With DFT-PBEsol, we obtain for C4H12I4N2 [P-1, triclinic] a lowest optical phonon at the zone centre (negative if imaginary) of 29.07 cm⁻¹, a mean electronic relative permittivity of 4.367 and a long-wavelength refractive index (mean over directions) of 2.090.

Calculations on Sr2OTe [P4/nmm, tetragonal] (at 2 GPa) with DFT (r2SCAN) yield a calculated band gap of 2.28 eV.

Calculations on Ca2LaPt2PdGa3 [Amm2, orthorhombic] with DFT-PBEsol yield a volume of 19.9 Å³ per atom.

Calculations on 8H-SiC [P63mc] (+3.6% shear strain between [11-20] and [1-100]) with DFT-PBEsol yield a median energy of the optical transitions of 7.163 eV, an energy relative to the unstrained cell of 7.878 meV/atom and a shear stress of 6.732 GPa.

With WC, we obtain for delta-tungsten mononitride a calculated band gap of 0.00 eV.

Calculations on Mn3WO6 [R-3] (-0.5% uniaxial strain along [11-20]) with DFT (r2SCAN) (remark: not the ground state; doubtful) yield a hole mass (harmonic mean over directions) of 2.341 m_e.

With DFT (LDA), we obtain for TaNbCo3Al3 [P4mm, tetragonal] (-1% biaxial strain in the (001) plane) a calculated band gap of 0.00 eV.

With SCAN, we obtain for In3Sb2As [I4/mmm, tetragonal] (+1.6% uniaxial strain along [110]) a density of states within about 0.2 eV of the Fermi level of 0.558 states/eV per atom.